Cu (space group #225), vacancy-assisted diffusion of substitutional cobalt on copper sites, path: the lowest for long-range travel | PBEsol (remark: a rival form or path lies close; this method missed its lab check) | migration barrier at a hydrostatic volumetric strain of -1.5% 1.141 eV | migration barrier at a hydrostatic volumetric strain of +1.5% 1.075 eV | activation energy for migration in the most favorable orientation, (111) biaxial strain of -2% 1.163 eV | activation energy for migration in the most favorable orientation, (111) biaxial strain of +2% 1.033 eV | minimum hopping barrier among orientations at ε = -1% under uniaxial stress σ ∥ [100] 1.077 eV | minimum hopping barrier among orientations at ε = +1% under uniaxial stress σ ∥ [100] 1.040 eV
amorphous indium gallium zinc oxide with an atomic ratio of In:Ga:Zn = 3:1:1, O atom (neighbours Ga at 1.87 Å (which has 4 O), Zn at 1.99 Å (4 O), In at 2.14 Å (6 O), In at 2.54 Å (6 O)), defect-free, melt-quenched sample 3, broadened by 1 eV, energy scale aligned to the experimental peak of ZnO | LAK with a full core hole on r²SCAN geometries (remark: such values missed their lab check; a learned potential made the glass) | O K-edge onset energy (σ = 0.25 Mb) 532.12 eV | normalized first moment of the O K-edge XAS spectrum over 528–548 eV 538.60 eV | position of the 1st of 4 absorption peaks at the O K edge 533.9 eV | absorption peak position E_peak at the O K edge (peak 2 of 4) 536.7 eV | oxygen K-edge NEXAFS peak position (3rd peak out of 4) 538.6 eV | O K-edge XAS peak position (4th of 4 peaks) 542.4 eV
amorphous indium gallium zinc oxide with an atomic ratio of In:Ga:Zn = 1:1:2, O atom (bonded to 2 In and 2 Zn; 3.93 Å from the defect) at interstitial H (charge +1; as a hydroxyl; nearest metals Ga at 2.4 Å, Zn at 2.5 Å, Ga at 3.2 Å, In at 3.3 Å and In at 3.6 Å) | r2SCAN (remark: such values missed their lab check; a learned potential made the glass) | ¹⁷O C_Q 3.24 MHz | η_Q 0.73
dissociation of adsorbed cyclo[CH₂CH₂CH₂CH₂CH₂CH₂CH₂CH] into cyclo[CH₂CH₂CH₂CH₂CH₂CH₂CHCH]* and H* on Rh(111) | RPBE//rev-vdW-DF2 (remark: not checked against measurements) | reaction energy at infinite separation of the adsorbed species -0.82 eV
amorphous InGaZnO4 (cooled at 270 K/ps), O atom (bonded to 2 In and 2 Ga; 2.62 Å from the defect) at an O vacancy holding one H (charge -1; as H on metal; the missing O was bonded to 2 In and 2 Ga; nearest metals Ga at 1.8 Å, Ga at 2.3 Å, In at 2.5 Å, Zn at 3.4 Å and In at 3.5 Å) | r2SCAN (remark: not checked against measurements; a learned potential made the glass; the structure isn't a minimum in HSE06; it may ionize in a larger cell; metals trap two of the electrons, and in HSE06 such forms are almost never as stable as charge +1; includes a lasting rearrangement of the glass; without the cell's charged background, about 0.2 eV higher per unit of positive charge; with the core hole its sign may differ) | O 1s XPS binding energy shift (initial-state approximation) referenced to the mean of all O sites in the defect-free film 0.50 eV | initial-state ΔBE(O 1s) vs. the same atom without the defect 0.21 eV
clean (110) surface of tungsten, reaction Hf(MeCp)2Me2 → C14H19Hf* + H* (by C-H scission; Hf(MeCp)2Me2 = dimethylbis(methylcyclopentadienyl)hafnium) at a full inhibitor layer of aniline (bound by aniline → C6H6N* + ½ H2; 2.0 per nm²), 1.48 nm² of surface per supercell | r²SCAN+rVV10 (remark: not checked against measurements; an unconfirmed saddle) | apparent activation energy relative to the separated reactants -0.18 eV | transition-state energy relative to the adsorbed state 0.95 eV | TS energy on the inhibited surface relative to that on the uninhibited surface, each at its best site 2.41 eV
gaseous CF3COMe, name: 1,1,1-trifluoroacetone | ωB97X-D3(BJ) | smallest carbon-hydrogen bond distance 1.088 Å | largest bond distance r(C–H) 1.093 Å | shortest distance between two bonded carbon atoms 1.502 Å | maximum C-C bond length 1.555 Å | d(C-O) 1.197 Å | smallest carbon-fluorine bond distance 1.325 Å
amorphous TiO2 with 4.1 OH per nm², reaction HfCp2Cl2 → Hf(C5H5)2Cl* + Cl* (HfCp2Cl2 = dichlorobis(cyclopentadienyl)hafnium), 1.46 nm² cell | optB88-vdW//r²SCAN+rVV10 (remark: not checked against measurements; one patch of a glass that a learned potential made) | reaction energy from the separated reactants to the adsorbed products, with the surface annealed -1.56 eV
amorphous Si3N4 with 4.3 NH2 and 4.3 NH per nm², Ti atom (bonded to 4 N, and to N of the surface) of intact adsorbed Ti(NMe2)4, coverage 0.86 per nm² | PBEsol ΔSCF on r²SCAN+rVV10 geometries (remark: not checked against measurements; one small patch, and a learned potential made the glass; the surface is metastable, as it has a lower form; partly dissociated, with a bond stretched by over 18%; a bond of the surface opens; less sure, as electrons probably drifted into a level that the hole pulls down; less sure for a transition metal in a compound) | core-level Ti 2p3/2 binding-energy shift (relative to Ti bonded to 4 N in gaseous Ti(NMe2)4) -0.28 eV
cubic In₂O₃, v_O-Hᵢ, in the q = +1 charge state | r2SCAN (remark: such values missed their lab check; the H fills the vacancy) | defect-induced change in the 1s binding energy of one oxygen atom 3.6 Å from the center of the defect (initial-state model, relative to the perfect crystal) 0.33 eV | defect-induced change in the 1s binding energy of one oxygen atom 3.7 Å from the center of the defect (initial-state model, relative to the perfect crystal) 0.39 eV
the reaction CHCHCHCHC* + O* → CCHCHCHC* + OH* on Ru(0001) | r²SCAN+rVV10//rev-vdW-DF2 (remark: the same calculation in rev-vdW-DF2 missed its lab check) | activation energy relative to the separately adsorbed reactants 1.54 eV
a-InZnO (In:Zn = 1:1), Zn atom (bonded to 4 O; 3.40 Å from the defect) at an O vacancy (charge 0; the missing O was bonded to 3 In and 1 Zn; nearest metals In at 2.0 Å, In at 2.4 Å, Zn at 2.6 Å, In at 2.8 Å and Zn at 3.4 Å) | r2SCAN (remark: not checked against measurements; a learned potential made the glass; with the core hole its sign may differ) | Zn 1s XPS binding energy shift (initial-state approximation) referenced to the mean of all Zn sites in the defect-free film 0.12 eV | initial-state ΔBE(Zn 1s) vs. the same atom without the defect -0.42 eV
InPd₂Hf₂ (space group #127), after r2SCAN structural relaxation | PBEsol | ρ₀λ product along a (constant mean free path approximation) 32.2 ×10⁻¹⁶ Ω m² | resistivity–mean free path product for transport along c, constant-λ approximation 8.23 ×10⁻¹⁶ Ω m² | resistivity-mean free path product ρλ in the constant-λ approximation (from the orientationally averaged conductivity) 16.3 ×10⁻¹⁶ Ω m²
4H-SiC, Co_Si, most stable configuration of each charge state | HSE06 (remark: not checked against measurements) | relaxation volume in charge state 0 1.5 Å3 | formation energy sensitivity to equibiaxial tensile strain in the (001) plane for the defect with charge 0, ∂E_form/∂ε 34 meV/% | strain derivative of the defect formation energy under uniaxial tension along [100], charge state 0 13 meV/%
OsAl (space group Pm-3m), H migration by the interstitial mechanism, no tunneling, under 1 bar of H2, as if the solution stayed dilute and no compound formed | PBEsol + harmonic transition-state theory on rescaled r²SCAN geometries and vibrations (remark: not checked against measurements) | log₁₀[Φ/(atoms m⁻¹ s⁻¹)] at 100 °C 9.9 | log₁₀[Φ/(atoms m⁻¹ s⁻¹)] at 400 °C 14.2 | log₁₀[Φ/(atoms m⁻¹ s⁻¹)] at 800 °C 16.1
reaction of adsorbed cyclo[C(CCH)CHCH(O)CHCHCH] with adsorbed O to adsorbed cyclo[C(CC)CHCH(O)CHCHCH] and OH on Mo(111) | rev-vdW-DF2 (remark: not checked against measurements) | reaction energy at infinite separation of the adsorbed species 0.07 eV